Simulation summary

[r2SCAN+D3(BJ)] ScSb3S2Se2Te2 (Cm): electron effective mass m* = 0.38 mₑ